Simulation summary

Calculations on Ti2Mg3O7 (space group Cmc2_1, #36) (biaxial ε∥ = +1.2%, (001) plane) with GGA-PBEsol yield an average volume per atom of 10.2 Å^3/atom.
With GGA-PBEsol, we obtain for TiPtSi (space group Pnma) a K0 of 206 GPa.